Simulation summary

Crystal  Symmetry  Functional  Remark  Formation energy [eV atom⁻¹]
trigonal CdTiTeO6  P312  DFT (PBEsol)  -  -1.78
hexagonal MoVS4  P-6m2  SCAN  doubtful: it includes the strain energy of another functional's geometry  -1.00